| compound | symmetry | theory | result |
|---|---|---|---|
| Cu3Sr | P6_3/mmc | r2SCAN meta-GGA | CIELAB lightness 80; CIE 1976 a* coordinate 2; color parameter b* 7; C* 7 |
| Li2MnUTe4 | P2/m | r²SCAN+rVV10 | magnetization 0.38 T; spin polarization at the Fermi level 100 % |
| Li2HfBr6 | P-31m | r²SCAN+rVV10 | formation energy per atom -1.67 eV atom⁻¹ |
| Ag5AuIn2 | Pbam | r2SCAN meta-GGA | ε2 at 0.5 eV excluding the intraband (Drude) term 66; ε2 at 0.75 eV excluding the intraband (Drude) term 27; ε2 at 1 eV excluding the intraband (Drude) term 21; ε2 at 1.25 eV excluding the intraband (Drude) term 18; ε2 at 1.5 eV excluding the intraband (Drude) term 18; ε2 at 2 eV excluding the intraband (Drude) term 8.2 |
| monoclinic As2Se3 | - | r²SCAN+rVV10 | effective hole mass along a direction tilted 6° from the c axis 0.35 m_0; hole effective mass along the b axis 1.3 m_0; hole effective mass mh* at 6° from the (100) normal 5.7 m_0 |
| Ca4HgCdPb2 | R-3m | r2SCAN meta-GGA | ρλ figure of merit along the worst transport axis 177 ×10⁻¹⁶ Ω m² |
| CrTiV4 | P2_1/m | r2SCAN meta-GGA | Ti 3d partial density of states at the Fermi level per eV per Ti atom 0.61; V 3d partial density of states at the Fermi level per eV per V atom 0.67; Cr 3d partial density of states at the Fermi level per eV per Cr atom 0.52 |
| Rb4Mn3Cl10 | I4/mmm | HSE06 hybrid DFT | calculated band gap Eg 5.42 eV |
| NS4Y5 | I4/mmm | r2SCAN meta-GGA | ρλ figure of merit along the worst transport axis 26.4 ×10⁻¹⁶ Ω m² |
| K6O7Ti2 | P2_1/c | r2SCAN meta-GGA | NN Ti–O separation 1.79 Å; NN K–O separation 2.64 Å |
| O3SnSr | P2_1/m | r2SCAN meta-GGA | hole effective mass along the b axis 1.8 m_0; hole eff. mass (7° from a) 3.4 m_0; effective mass of holes at 7° to the ab-plane normal 7.1 m_0 |
| KLa2O6Ta | C2/m | r2SCAN meta-GGA | mean atomic volume 15.8 Å3/atom |